DFT results

V5MoMn4 (P4/mmm, no. 123), (1 1 0)-oriented surface, d_slab = 8.1 Å by AM05 (remark: doubtful: it includes the strain energy of another functional's geometry) => specific surface energy 3.36 J/m^2
VW2Si6 (I4/mmm, no. 139), Ta on the vanadium site, sublattice concentration 1/4 by PBEsol => DOS near EF (about ±0.4 eV) 0.243 states/eV per atom
Fe2Co4Ni3Pd (P1, no. 1) by r2SCAN => calculated E_gap 0.00 eV
Rb2CaZn2S4 (C2/m), neutral Rb interstitial, 36-atom cell, from the pure elements by HSE06 (remark: doubtful: it includes the strain energy of another functional's geometry) => E_f 2.95 eV
HfAu5Zn4 (P4/mmm, no. 123), (1 1 0)-oriented surface, d_slab = 6.6 Å by HSE06 => work function 4.49 eV
W2Mo2S7Te (Pm, no. 6), Br on the Te site, sublattice concentration 1/4 by rev-vdW-DF2 (remark: doubtful: it includes the strain energy of another functional's geometry) => energy of substitution 0.14 eV
V2TiMoO8 (Immm, no. 71) by PBEsol => lowest zone-center optical phonon frequency (negative if imaginary) -168.9 cm-1
ScZrZn2, (010) surface slab, around 14 Å thick, {110} surface in the parent cubic setting, substitutional Lu on the outermost Sc sites by SOGGA => work function 3.83 eV
InGa3N2Sb2 (C2, no. 5), Sn on the Sb site, 25% Sn-doped by HSE06 => DOS near EF (about ±0.4 eV) 0.169 states/eV per atom
rhombohedral LaGaO3 (R-3c), Mo substituting for Ga, 1 in 8 by HSE06 => calculated highest occupied to lowest unoccupied eigenvalue gap 3.143 eV, net spin magnetisation per cell 3 μB, largest local spin magnetic moment μ_spin 1.828 μB
ε-Au3In, (0 0 1)-oriented surface, d_slab = 15.4 Å by r2SCAN => mean nearest-neighbour (NN) spacing 2.872 Å, extent of the slab's atomic coordinates along the surface normal 13.62 Å, minimum distance between any two atoms 2.832 Å
V2CS (R-3m, no. 166), neutral vanadium vacancy, calculated in a cell of 28 atoms by LDA => DOS near EF (about ±0.4 eV) 0.631 states/eV per atom